When an In atom (neighbours O at 2.09, 2.14, 2.17, 2.32 and 2.41 Å; H at 1.90 Å; nearest metal Zn at 3.05 Å; 1.9 Å from the defect) at interstitial H (charge -1; as H on metal; nearest metals In at 1.9 Å, Zn at 2.1 Å, Ga at 2.1 Å, Zn at 2.3 Å and In at 3.1 Å) in am-InGaZnO4 is calculated with LAK ΔSCF on r2SCAN geometries (remark: not checked against measurements; a learned potential made the glass; usually not the lowest form at this charge; without the cell's charged background, about 0.2 eV higher per unit of positive charge), the core-level In 3d binding-energy shift (relative to its element's mean in the defect-free film) is -0.04 eV.